Calculated properties

We ran PBEsol on Pb2MgSn2Te5 (P4mm) and found that its formation energy is -0.21 eV per atom.